{"compound": "Sn2Ge4Se2TeS3", "space_group": "Cm", "method": "HSE06 hybrid DFT", "remark": "doubtful: it relaxed to a cell whose proportions differ from the given one's by over 8%", "ΔH_mix relative to SnGe2SeTe2 (P3m1) and SnGe2SeS2 (P3m1) [meV/atom]": 15.71}